Simulation summary

At the r2SCAN level, GeNNi2Sr [Cmcm, No. 63] shows an elastic tensor component C11 of 167 GPa, an elastic tensor component C12 of 61.5 GPa, an elastic tensor component C13 of 95.0 GPa, an elastic tensor component C22 of 216 GPa, an elastic tensor component C23 of 60.0 GPa and an elastic tensor component C33 of 197 GPa.